First-principles data

crystal	space group	theory	energy of the lowest competing structure found in a search relative to this crystal [meV atom⁻¹]
ZnHg2Te3	No. 9	a search for other structures (r²SCAN, from learned potentials' guesses)	0.0
Zn2CdMgSe4	No. 82	a search for other structures (r²SCAN+rVV10, from learned potentials' guesses)	2
HfTiW4	F-43m	a search for other structures (r²SCAN, from learned potentials' guesses)	0.0
GeAs3Se6	No. 146	a search for other structures (rev-vdW-DF2, from learned potentials' guesses)	-26
HgGeN2	No. 33	a search for other structures (r²SCAN, from learned potentials' guesses)	-162